According to r2SCAN, Sc5Cu2 (space group C2/c) has an intensity reflection coefficient at 450 nm of 46 %, an intensity reflection coefficient at 550 nm of 54 %, an intensity reflection coefficient at 633 nm of 55 % and an intensity reflection coefficient at 650 nm of 56 %. At the r2SCAN level, Ba$_{2}$PtGe (space group Amm2) shows an intensity reflection coefficient at 450 nm of 38 %, an intensity reflection coefficient at 550 nm of 40 %, an intensity reflection coefficient at 633 nm of 34 % and an intensity reflection coefficient at 650 nm of 35 %. According to r2SCAN, La2ScRh4P3 (space group P-4m2) has an intensity reflection coefficient at 450 nm of 49 %, an intensity reflection coefficient at 550 nm of 44 %, an intensity reflection coefficient at 633 nm of 43 % and an intensity reflection coefficient at 650 nm of 43 %. According to r2SCAN+rVV10, La4P3Se (space group Cmmm) has an intensity reflection coefficient at 450 nm of 29 %, an intensity reflection coefficient at 550 nm of 30 %, an intensity reflection coefficient at 633 nm of 29 % and an intensity reflection coefficient at 650 nm of 29 %. According to r2SCAN, HfRhP (space group Pnma) has an intensity reflection coefficient at 450 nm of 49 %, an intensity reflection coefficient at 550 nm of 54 %, an intensity reflection coefficient at 633 nm of 54 % and an intensity reflection coefficient at 650 nm of 54 %. At the r2SCAN level, TiMoAl$_{6}$ (space group P4/mmm) shows an intensity reflection coefficient at 450 nm of 56 %, an intensity reflection coefficient at 550 nm of 50 %, an intensity reflection coefficient at 633 nm of 51 % and an intensity reflection coefficient at 650 nm of 53 %. At the r2SCAN level, WPt$_{2}$Ge$_{3}$ (space group Pmc2$_{1}$) shows an intensity reflection coefficient at 450 nm of 47 %, an intensity reflection coefficient at 550 nm of 48 %, an intensity reflection coefficient at 633 nm of 49 % and an intensity reflection coefficient at 650 nm of 49 %. According to r2SCAN+rVV10, Y$_{5}$Br$_{8}$ (space group C2/m) has an intensity reflection coefficient at 450 nm of 14 %, an intensity reflection coefficient at 550 nm of 21 %, an intensity reflection coefficient at 633 nm of 31 % and an intensity reflection coefficient at 650 nm of 31 %. According to r2SCAN, Ba3SrMg8 (space group P3m1) has an intensity reflection coefficient at 450 nm of 58 %, an intensity reflection coefficient at 550 nm of 58 %, an intensity reflection coefficient at 633 nm of 70 % and an intensity reflection coefficient at 650 nm of 72 %. According to r2SCAN, V$_{6}$RhIr (space group Pm-3) has an intensity reflection coefficient at 450 nm of 63 %, an intensity reflection coefficient at 550 nm of 65 %, an intensity reflection coefficient at 633 nm of 69 % and an intensity reflection coefficient at 650 nm of 69 %. According to r2SCAN, Y6Sn2ON (space group Fm-3m) has an intensity reflection coefficient at 450 nm of 42 %, an intensity reflection coefficient at 550 nm of 20 %, an intensity reflection coefficient at 633 nm of 58 % and an intensity reflection coefficient at 650 nm of 61 %. According to r2SCAN, Ir$_{2}$Zn$_{2}$Ga (space group P4/mbm) has an intensity reflection coefficient at 450 nm of 50 %, an intensity reflection coefficient at 550 nm of 48 %, an intensity reflection coefficient at 633 nm of 54 % and an intensity reflection coefficient at 650 nm of 54 %.